Crystal, Space group, System, Functional, Remark, Largest local spin magnetic moment μ_spin [μB]
Cr₃InMg₂S₈, "R-3m, #166", -, r2SCAN meta-GGA, not the ground state, 2.921
As₃In₈Sb₅, "R3m, #160", "V_In× defect (site 2 of 8), 48-site supercell", B3LYP, -, 0.090